Within r2SCAN, an O atom (bonded to 1 Ga and 3 Zn; to 1 Ga and 2 Zn without the defect; 3.40 Å from the defect) at an O vacancy (charge +2; the missing O was bonded to 1 In, 2 Ga and 1 Zn; nearest metals Ga at 1.9 Å, Ga at 2.0 Å, Zn at 2.1 Å, In at 2.5 Å and Zn at 3.7 Å) in low-density amorphous structure of InGaZnO4 at 5.24 grams per cubic centimetre (remark: not checked against measurements; a learned potential made the glass; includes a lasting rearrangement of the glass; without the cell's charged background, about 0.2 eV higher per unit of positive charge; with the core hole its sign may differ) is found to have an initial-state O 1s binding-energy shift (relative to its element's mean in the defect-free film) of 0.31 eV and an initial-state O 1s binding-energy shift (relative to the same atom without the defect) of 0.39 eV.
Within r2SCAN+rVV10 with PBEsol's Born charges and ε∞, an anatase TiO2 supercell of 8 formula units with 2 Ti replaced by La and 1 O vacancy (space group P1, lowest-energy configuration sampled, fully relaxed at zero pressure, a ≤ b in the parent anatase frame, single domain, strain held fixed, 0 K) (remark: this method missed its lab check; the anatase cell is probably only metastable; the anatase cell is partly reconstructed) is found to have a lowest principal static permittivity of 14.4, a middle principal static permittivity of 16.7 and a highest principal static permittivity of 26.0.
the gas-phase reaction SiCl(NMe2)3 → Si(NMe2)3 + Cl was studied in a collision-limit estimate on CCSD(T)//PBE0-D3(BJ) (remark: not checked against measurements), where its log10 of an upper bound on the high-pressure rate constant in s⁻¹ (200 °C) equals -37.1, its log10 of an upper bound on the high-pressure rate constant in s⁻¹ (300 °C) equals -27.6 and its log10 of an upper bound on the high-pressure rate constant in s⁻¹ (400 °C) equals -21.0.
Within PBEsol + a Boltzmann size-effect model, tungsten aluminium boride MAB phase (grain-boundary-free, perfectly rough surfaces (p = 0), orientationally averaged) (remark: not checked against measurements; its bulk resistivity comes from a calculation that missed its lab check) is found to have a thin-film resistivity at 295 K (5 nm thick) of 59.9 μΩ cm, a thin-film resistivity at 295 K (10 nm thick) of 44.9 μΩ cm, a thin-film resistivity at 295 K (20 nm thick) of 36.6 μΩ cm and a thin-film resistivity at 295 K (50 nm thick) of 31.6 μΩ cm.
Within HSE06, Si_N in w-aluminium nitride (charge +2, spin 3/2, about C3v symmetry, nucleus: Al with 4 N at 1.85 to 1.94 Å and 1 Al at 2.61 Å, 4.6 Å from the atom with the most spin, mean of 3 alike) is found to have a net spin on the atom (in its Voronoi cell) of 0.009 electrons, a net s spin on the atom (in its PAW sphere) of 0.001 electrons, a net p spin on the atom (in its PAW sphere) of 0.004 electrons and a net d spin on the atom (in its PAW sphere) of 0.002 electrons.
Within rev-vdW-DF2, SiI2CH3 adsorbed on Si-terminated PtSi(011) (axes b < a < c) is found to have a net Bader charge on the adsorbate of 0.00 e, a work function change on adsorption (one adsorbate per 1.58 nm²) of -0.20 eV and a highest harmonic wavenumber of the adsorbate of 3035 cm-1.
Within RPBE ΔSCF on r2SCAN+rVV10 geometries, a C atom (in C2H5; bonded to 2 H and C, and to 2 Rh of the surface) of reacted ZnEt2 (split into C2H5Zn (on Rh) and C2H5 (on Rh)) on bare Rh(111) (coverage 1.01 per nm²) (remark: not checked against measurements; other products may be lower) is found to have a core-level C 1s binding-energy shift (relative to C bonded to 2 H, C and Zn in gaseous ZnEt2, after adding the adsorbate-free surface's work function) of -0.54 eV.
Within HSE06, Bi on Ga's site in free-standing monolayer GaSe (remark: such values missed their lab check) is found to have a transition level above valence band (-1/-2) of 3.13 eV, a transition level below conduction band (-1/-2) of -0.28 eV and a transition level relative to the vacuum level (-1/-2) of -3.18 eV.
The reaction O-H* + O-MoCl4* → (O)2MoCl3* + HCl (later ligand exchange; following O-H* + MoCl5 → O-MoCl4* + HCl; the grafted Mo is bonded to one O and one OH of the surface) on non-crystalline SiO2 with 4.1 surface OH per nm² (periodic surface cell, 1.45 nm²) was studied in RPBE//r2SCAN+rVV10 (remark: not checked against measurements; one patch of a glass that a learned potential made), where its reaction energy (to the separated products) equals 0.47 eV, its reaction energy (to the adsorbed products, before desorption) equals 0.67 eV and its desorption energy of the gaseous product equals -0.20 eV.
The etch step (*Si)3Si(OH) + HBr(g) → (*Si)3SiBr + H2O(g) (HBr replacing OH) on OH-functionalized silicon (111) with a single Si-OH bond at each outermost atom (supercell cross-section 1.15 nm²) was studied in r2SCAN+rVV10 (remark: the saddle covers only a later part of the step), where its Si-Br distance at the transition state (a bond that the reaction forms) equals 2.82 Å, its O-H distance at the transition state (a bond that the reaction forms) equals 0.99 Å, its Br-H distance at the transition state (a bond that the reaction breaks) equals 3.09 Å and its Si-O distance at the transition state (a bond that the reaction breaks) equals 1.92 Å.
Within HSE06, vacant O site near the boundary between non-crystalline HfO2 and non-crystalline SiO2 (d = 3.1 Å from interface 1 into a-SiO2, local coordination 2 × Si) (remark: one site in one model; this method missed its lab check) is found to have a transition level above valence band of amorphous HfO2 (+2/0) of 2.76 eV, a transition level below conduction band of amorphous HfO2 (+2/0) of 2.79 eV, a transition level above valence band of amorphous SiO2 (+2/0) of 3.56 eV, a transition level below conduction band of amorphous SiO2 (+2/0) of 3.91 eV, a transition level above valence band of amorphous HfO2 (0/-1) of 4.99 eV and a transition level below conduction band of amorphous HfO2 (0/-1) of 0.56 eV.
Within r2SCAN on r2SCAN+rVV10 geometries, a C atom (in C4H12HfO4; bonded to 3 H and O; C-O 1.46 Å) of reacted Hf(OMe)4 (inserted into a surface Ge-Si bond) on H/Si0.5Ge0.5(100)-(2×1) with two H per dimer, one on each atom (at a coverage of 0.82/nm²) (remark: one random arrangement of the alloy; other products may be lower) is found to have a Bader charge of C (ground state) of 0.33 e.
Within PBEsol on r2SCAN+rVV10 geometries, a freestanding (010)-oriented monoclinic ZrO2 (P21/c) thin film with a thickness of 6 cation layers (each face losing 2 O per 27 Å² and gaining 2 F for every O lost) (remark: not checked against measurements) is found to have a surface energy (mean of both faces, relative to the crystal and free HF and H2O at 0 K) of -1.02 J/m2, an energy relative to the bulk monoclinic (P21/c) phase and free HF and H2O at 0 K of -285.7 meV per cation, an energy change from the bare film (per O replaced by 2 F, taking up HF and giving off H2O, negative if favorable) of -1.970 eV and a magnitude of the difference between its faces' vacuum levels of 0.00 eV.
A Si dangling bond (backed by three Si, a model of the Pb1 centre) near the interface of SiO2 on Si(001), model 3 (1.1 angstroms inside the silicon from interface 1) was studied in r2SCAN (remark: one site in one model; the same calculation in HSE06 failed its lab check), where its effective correlation energy U (charge 0) equals 0.97 eV.
Within TASK on r2SCAN geometries, 3C-SiC (F-43m) with P on 0.926% of the C sites (4.5×10²⁰ cm⁻³) (periodic array of neutral dopants, at the undoped r2SCAN lattice, no spin-orbit coupling) (remark: the same calculation in HSE06 missed its lab check) is found to have a calculated change in the band gap on doping (between the host-like band edges) of -0.046 eV.
Within HSE06, Cu_i in monoclinic hafnium(IV) oxide (most stable geometry for each charge state) (remark: not checked against measurements) is found to have a lowest principal value of the elastic dipole (positive if it expands the crystal) (charge -1, Fermi level at the valence band top) of 6.3 eV, a middle principal value of the elastic dipole (positive if it expands the crystal) (charge -1, Fermi level at the valence band top) of 12.6 eV and a highest principal value of the elastic dipole (positive if it expands the crystal) (charge -1, Fermi level at the valence band top) of 19.7 eV.
Within RPBE ΔSCF on r2SCAN+rVV10 geometries, an F atom (bonded to 3 Ru of the surface) of reacted NF3 (split into FN (on Ru) and 2 × F (on Ru)) on (2×2)-O/Ru(0001) (0.25 ML, hcp hollow) (at a coverage of 0.99/nm²) (remark: its lab check passed, but had no case like this; other products may be lower) is found to have a core-level F 1s binding energy (from the Fermi level, calibrated to one measured line) of 683.05 eV.
Within r2SCAN+rVV10, polar orthorhombic (Pca21) ZrO2 with Ca on 3.12% of the cation sites and Nb on 6.25% of the cation sites (stress-free, one quasi-random Zr29Nb2CaO64 cell) is found to have an effective coordination number of O of 3.3 and a mean bond length of O of 2.137 Å.
the aqueous cleavage of the As-O bond of As(OH)2-OAs(OH)2 (a cluster model of the native oxide of a III-V compound of As) by HF (3 further explicit waters, etchant at 1 mol/L, an alternative to the lowest path found, associative path) was studied in r2SCAN-D4/SMD//B3LYP-D4 (remark: this method missed its lab check), where its Gibbs energy barrier at 25 °C (largest rise from the reactants or any minimum reached first) equals 56.0 kJ/mol.
The reaction [C2H3O2]* + Mo(cht)(CO)3 → [C2H3O2]Mo(cht)(CO)2* + CO (Mo(cht)(CO)3 = tricarbonyl(cycloheptatriene)molybdenum) at a full inhibitor layer of acetic acid (bound by AcOH + NH2* → C2H3O2* + NH3; 4.3 per nm²) on amorphous Si3N4 with 4.3 NH2 and 4.3 NH per nm² (1.16 nm² cell, gas at 10 Pa) was studied in transition-state theory on optB88-vdW//r2SCAN+rVV10 (remark: not checked against measurements; an unconfirmed saddle; its edge-sharing tetrahedra may be unusually reactive; one patch of a glass that a learned potential made; the slab has a lower form; with estimated vibrations), where its Arrhenius activation energy of the reaction from the adsorbed state (250 °C) equals 1.80 eV, its log10 of the rate constant of the reaction from the adsorbed state in s⁻¹ (250 °C) equals -4.3, its log10 of the reverse rate constant in s⁻¹ (250 °C) equals 8.9 and its log10 of the reaction probability per collision (250 °C) equals -13.0.
Within PBEsol, aluminium diboride (AlB2) in P6/mmm is found to have a lattice constant a of 2.997 Å and a lattice constant c of 3.265 Å. Experiment gives it a = 3.005, c = 3.245 Å.
Within r2SCAN ΔSCF, a metal with a share of the trapped electrons at interstitial H (charge -1; with two electrons trapped on metals) in amorphous In-Ga-Zn-O (In:Ga:Zn = 3:2:1) (remark: not checked against measurements; a learned potential made the glass; some sites may ionize in a larger cell; most sites include a lasting rearrangement of the glass; most sites are probably less stable than at charge +1) is found to have a scatter (1σ) of the core-level In 3d binding-energy shift (over 15 sites where that is In) of 0.25 eV.
An O atom (bonded to 2 In and 2 Zn; 2.68 Å from the defect) at an O vacancy (charge +2; the missing O was bonded to 1 In and 3 Zn; nearest metals Zn at 2.3 Å, Zn at 2.3 Å, Zn at 2.5 Å, In at 2.5 Å and Zn at 3.0 Å) in amorphous indium zinc oxide with an atomic In:Zn ratio of 1:1 was studied in HSE06 on r2SCAN geometries (remark: such values missed their lab check; a learned potential made the glass), where its quadrupole coupling C_Q of ¹⁷O equals -2.46 MHz.
Within rev-vdW-DF2, the MoCl5* + Si* -> MoCl4* + SiCl* step on the Si-terminated Mo5Si3(110) slab (remark: this method puts whole depositions too far uphill; a bond is so stretched that an adsorbate may be little more than its pieces) is found to have a reaction energy (each species adsorbed separately) of -0.99 eV.
Within r2SCAN ΔSCF on r2SCAN+rVV10 geometries, a Cl atom (bonded to 3 Co of the surface; one of 2 alike) of the adsorbed product of the step MoCl4* → MoCl3* + Cl* (earlier: MoCl5 dissociates at its bond to Cl) on pristine Co(0001) (at a coverage of 1.19/nm²) (remark: not checked against measurements; the product may have lower forms) is found to have a core-level Cl 2p3/2 binding-energy shift (relative to Cl bonded to H in gaseous HCl, after adding the adsorbate-free surface's work function) of -3.84 eV, an initial-state part of the Cl 2p3/2 shift (relative to Cl bonded to H in gaseous HCl, after adding the adsorbate-free surface's work function) of 0.56 eV and a final-state (screening) part of the Cl 2p3/2 shift (relative to Cl bonded to H in gaseous HCl, after adding the adsorbate-free surface's work function) of -4.40 eV.
Within rev-vdW-DF2, H2S adsorbed on bare Cu(110) (coverage 0.93 per nm², intact) (remark: the same calculation in r2SCAN+rVV10 missed its lab check) is found to have an adsorption energy (negative if bound) of -0.64 eV.
Within optB88-vdW//rev-vdW-DF2, the reaction AlCl* → Al* + Cl* on Al-terminated θ-CuAl2(001) (remark: the same calculation in rev-vdW-DF2 missed its lab check) is found to have an activation barrier from the adsorbed reactant of 0.11 eV and an energy of the transition state relative to the gas-phase reactant of -1.53 eV.
H2 on O-precovered W(110) (half monolayer, threefold hollows, 2×1 periodicity) (non-dissociative adsorption, θ = 0.88 nm⁻²) was studied in r2SCAN+rVV10 (remark: at best metastable, as a reacted form is lower in r2SCAN+rVV10), where its net Bader charge on the adsorbate equals 0.00 e and its work function change on adsorption equals -0.04 eV.
Within rev-vdW-DF2, SiH2SiH2 adsorbed on Ni/Si-terminated NiSi(111) is found to have a net Bader charge on the adsorbate of 0.19 e, a work function change on adsorption (one adsorbate per 1.16 nm²) of -0.18 eV and a highest harmonic wavenumber of the adsorbate of 2145 cm-1.
Within r2SCAN-D4//ωB97X-D3(BJ), the gas-phase dissociative ionization e⁻ + GaH(OMe)2 → Ga(OMe)2 + H⁺ + 2 e⁻ (remark: not checked against measurements) is found to have a thermochemical threshold energy at 0 K of 16.84 eV.
the gas-phase reaction BH2(NHMe) → BH + MeNH2 was studied in PBE0-D3(BJ) (remark: not checked against measurements), where its reaction enthalpy at 298 K equals 527.2 kJ/mol and its reaction entropy at 298 K and 1 bar equals 144 J/(mol K).
Within optB88-vdW//rev-vdW-DF2, the reaction Co(Cp)* → Co(cyclo[CCHCHCHCH])* + H* on Co/Si-terminated CoSi(100) (remark: the same calculation in rev-vdW-DF2 missed its lab check) is found to have an activation barrier from the adsorbed reactant of 0.96 eV.